Calculations on Ir(CH<sub>2</sub>CHCH<sub>2</sub>)(CO)<sub>3</sub>_ads → Ir(CH<sub>2</sub>CHCH<sub>2</sub>)(CO)<sub>2</sub>_ads + CO_ads on the Ir(111) slab (areal density of preadsorbed CO = 5.6 nm⁻²) (A = 1.61 nm²) with harmonic transition-state theory on rev-vdW-DF2 (remark: this method missed its lab check on clean surfaces' barriers; the barrier may be far too high, as the path may not begin at the reactant's lowest pose; may be too fast, as any rise to the separated fragments isn't counted) yield a log10 γ (reaction probability per gas-phase collision with the surface, no blocking by the layer, 300 °C) of 0.0.
Calculations on the reaction AlH3(N(CH3)3)* → AlH3* + N(CH3)3* on Al-terminated Al3Ti(110) precovered with 10.0 Cl per nm² (A = 1.4 nm²) with harmonic transition-state theory on optB88-vdW//rev-vdW-DF2 (remark: the same calculation in rev-vdW-DF2 missed its lab check on clean surfaces' barriers; the layer has a lower arrangement that the search missed; the barrier may be too high, as the path starts above the reactants' lowest state; the saddle has no imaginary mode on a rigid slab; the surface itself rearranges; the layer rearranges into a higher form than its reference, and a lower one may exist; may include a further rebuilding of the surface; may be too fast, as any rise to the separated fragments isn't counted) yield a log10 γ (reaction probability per gas-phase collision with the surface, no blocking by the layer, 300 °C) of -10.0.
With harmonic transition-state theory on rev-vdW-DF2, we obtain for decomposition of SiH<sub>3</sub>CH<sub>3</sub>* to CH<sub>3</sub>* + SiH<sub>3</sub>* on t-MoSi<sub>2</sub>(112) with Si termination and a precoverage of 19.4 Mo/nm² (A = 1.24 nm²) (remark: this method missed its lab check on clean surfaces' barriers) a log10 γ at 300 °C, γ = reaction probability per gas-surface collision of 0.0.
With harmonic transition-state theory on r²SCAN+rVV10//rev-vdW-DF2, we obtain for RhH(CO)<sub>4</sub>_ads → RhH(CO)<sub>3</sub>_ads + CO_ads on the Rh(111) slab (areal density of preadsorbed CO = 7.9 nm⁻²) (A = 1.01 nm²) (remark: the same calculation in rev-vdW-DF2 missed its lab check on clean surfaces' barriers; the saddle has no imaginary mode on a rigid slab; the slab's lower magnetic state isn't used; may be too fast, as any rise to the separated fragments isn't counted) a log10 γ (reaction probability per gas-phase collision with the surface, no blocking by the layer, 300 °C) of 0.0.
With harmonic transition-state theory on RPBE//rev-vdW-DF2, we obtain for the bond-breaking step CH<sub>3</sub>CH<sub>2</sub>I* → CH<sub>3</sub>CHI* + hydrogen adatom on molybdenum (110) with a preadsorbed C<sub>6</sub>H<sub>6</sub> density of 1.7 nm⁻² (A = 1.75 nm²) (remark: any barrier to entering the layer is left out; only an estimate, as no saddle converged; may be too fast, as any rise to the separated fragments isn't counted; a reactant or product has no intact minimum; further bonds break past the saddle) a log10 γ (reaction probability per gas-phase collision with the surface, no blocking by the layer, 300 °C) of -8.1.
With harmonic transition-state theory on r²SCAN+rVV10//rev-vdW-DF2, we obtain for the reaction Ru(tmm)(CO)3* → Ru(CO)3* + tmm* on Ru(10-15) precovered with 8.9 O per nm² (1.69 nm² cell, tmm: trimethylenemethane) (remark: the same calculation in rev-vdW-DF2 missed its lab check on clean surfaces' barriers; the layer has a lower arrangement that the search missed; the layer rearranges into a higher form than its reference, and a lower one may exist; the search may have missed a lower arrangement of the layer; may be too fast, as any rise to the separated fragments isn't counted) a log10 γ (reaction probability per gas-phase collision with the surface, no blocking by the layer, 300 °C) of 0.0.
With harmonic transition-state theory on rev-vdW-DF2, we obtain for the reaction SiH3Cl* → SiH2Cl* + H* on Co/Si-terminated CoSi(100) precovered with 3.2 Me-amd per nm² (1.56 nm² cell, Me-amd: N,N'-dimethylacetamidinate) (remark: this method missed its lab check on clean surfaces' barriers; the layer has a lower arrangement that the search missed; the surface itself rearranges; the layer rearranges into a higher form than its reference, and a lower one may exist) a log10 γ (reaction probability per gas-phase collision with the surface, no blocking by the layer, 300 °C) of -0.7.
Calculations on the reaction SiH3Cl* → SiH2Cl* + H* on Si-terminated C54-TiSi2(111) precovered with 5.9 I per nm² (1.36 nm² cell) with harmonic transition-state theory on rev-vdW-DF2 (remark: this method missed its lab check on clean surfaces' barriers; the layer has a lower arrangement that the search missed; the saddle has no imaginary mode on a rigid slab; the surface itself rearranges; the layer rearranges into a higher form than its reference, and a lower one may exist; any barrier to entering the layer is left out) yield a log10 γ (reaction probability per gas-phase collision with the surface, no blocking by the layer, 300 °C) of -6.0.
Calculations on the reaction SiI3OC(CH3)(CHC(CH3)(O))* → acac* + SiI3* on Ni/Si-terminated NiSi(010) (axes b < a < c) (acac: acetylacetonate) with harmonic transition-state theory on r²SCAN+rVV10//rev-vdW-DF2 (remark: the same calculation in rev-vdW-DF2 missed its lab check on barriers; it probably has a faster way to split; only an estimate, as no saddle converged) yield a log10 γ at 300 °C, γ = reaction probability per gas-surface collision of 0.0.
With harmonic transition-state theory on RPBE//rev-vdW-DF2, we obtain for the reaction Ni(CH2CHCH2)(Cp)* → Ni(CH2CCH2)(Cp)* + H* on Ni-terminated δ-Ni2Si(100) (axes b < a < c) precovered with 7.6 H per nm² (A = 1.05 nm²) (remark: the surface itself rearranges; the layer rearranges into a higher form than its reference, and a lower one may exist; only an estimate, as no saddle converged; may be too fast, as any rise to the separated fragments isn't counted) a log10 γ (reaction probability per gas-phase collision with the surface, no blocking by the layer, 300 °C) of -16.2.
Calculations on the elementary step Al(CH<sub>3</sub>)<sub>2</sub>Cl* → Al(CH<sub>3</sub>)Cl* + CH<sub>3</sub>* on NiAl(110) (Al/Ni termination) precovered with 7.5 Cl per nm² (A = 0.94 nm²) with harmonic transition-state theory on rev-vdW-DF2 (remark: this method missed its lab check on clean surfaces' barriers; only an estimate, as no saddle converged; may be too fast, as any rise to the separated fragments isn't counted) yield a log10 γ (reaction probability per gas-phase collision with the surface, no blocking by the layer, 300 °C) of -11.1.
Calculations on the reaction Al(C2H5)3* → Al(C2H5)2* + C2H5* on Al/Sc-terminated Al3Sc(111) precovered with 2.5 (MeCp) per nm² (A = 2.03 nm²) with harmonic transition-state theory on r²SCAN+rVV10//rev-vdW-DF2 (remark: the same calculation in rev-vdW-DF2 missed its lab check on clean surfaces' barriers; the layer rearranges into a higher form than its reference, and a lower one may exist; may include a further rebuilding of the surface; any barrier to entering the layer is left out; may be too fast, as any rise to the separated fragments isn't counted) yield a log10 γ (reaction probability per gas-phase collision with the surface, no blocking by the layer, 300 °C) of -9.2.
With harmonic transition-state theory on r²SCAN+rVV10//rev-vdW-DF2, we obtain for the splitting of surface-bound MoOCl<sub>4</sub> into adsorbed MoCl<sub>4</sub> and one oxygen adatom on the silicon-terminated (110) face of Mo<sub>3</sub>Si precovered with 7.4 chlorine atoms per square nanometer (A = 1.35 nm²) (remark: the same calculation in rev-vdW-DF2 missed its lab check on clean surfaces' barriers; the layer rearranges into a higher form than its reference, and a lower one may exist; any barrier to entering the layer is left out; may be too fast, as any rise to the separated fragments isn't counted) a log10 γ (reaction probability per gas-phase collision with the surface, no blocking by the layer, 300 °C) of -5.8.